Formula; Space group; System; Theory; Result
Li2SnF6; P321, no. 150; +2% biaxial strain in the (10-10) plane, other dimensions held; PBEsol; "energy relative to the unstrained cell 2.283 meV/atom; mean in-plane stress, positive in tension 1.484 GPa"
Ga2SeTe2; Imm2; +2.25% uniaxial strain along [100], other dimensions held; PBEsol; "energy relative to the unstrained cell 2.858 meV/atom; uniaxial stress, positive in tension 1.490 GPa"